Computed values

At the a fit to the RPA's screening (on r2SCAN's bands) level, ordered Bi2Te1.5S1.5 (R3m) shows an inverse range of the screening of 1.18 Å⁻¹. At the a fit to the RPA's screening (on r2SCAN's bands) level, BaSi4O9 (P321) shows an inverse range of the screening of 1.44 Å⁻¹. According to a fit to the RPA's screening (on r2SCAN's bands), KAgTe (P4/nmm) has an inverse range of the screening of 1.17 Å⁻¹. At the a fit to the RPA's screening (on r2SCAN's bands) level, ZnAl2Te4 (I-4) shows an inverse range of the screening of 1.15 Å⁻¹. According to a fit to the RPA's screening (on r2SCAN's bands), MgBeTe2 (I-42d) has an inverse range of the screening of 1.15 Å⁻¹. According to a fit to the RPA's screening (on r2SCAN's bands), Zn3BeS4 (R3m) has an inverse range of the screening of 1.30 Å⁻¹. At the a fit to the RPA's screening (on r2SCAN's bands) level, KAlTe2 (I4/mcm) shows an inverse range of the screening of 1.15 Å⁻¹. At the a fit to the RPA's screening (on r2SCAN's bands) level, Ag2MgGeTe4 (I-4) shows an inverse range of the screening of 1.12 Å⁻¹. According to a fit to the RPA's screening (on r2SCAN's bands), aluminum tetraoxycarbide (Cmc21) has an inverse range of the screening of 1.32 Å⁻¹. According to a fit to the RPA's screening (on r2SCAN's bands), high-temperature clinoenstatite (magnesium metasilicate) has an inverse range of the screening of 1.43 Å⁻¹. According to a fit to the RPA's screening (on r2SCAN's bands), cesium zirconate (Cmcm) has an inverse range of the screening of 1.31 Å⁻¹. At the a fit to the RPA's screening (on r2SCAN's bands) level, NaMg30AlO32 (P4/mmm) shows an inverse range of the screening of 1.43 Å⁻¹. According to a fit to the RPA's screening (on r2SCAN's bands), cadmium thiogallate (CdGa2S4) has an inverse range of the screening of 1.25 Å⁻¹. According to a fit to the RPA's screening (on r2SCAN's bands), ZnBeO2 (I-42d) has an inverse range of the screening of 1.49 Å⁻¹. According to a fit to the RPA's screening (on r2SCAN's bands), InAl2N3 (Cmc21) has an inverse range of the screening of 1.38 Å⁻¹. At the a fit to the RPA's screening (on r2SCAN's bands) level, RbZnCl3 (P21) shows an inverse range of the screening of 1.22 Å⁻¹.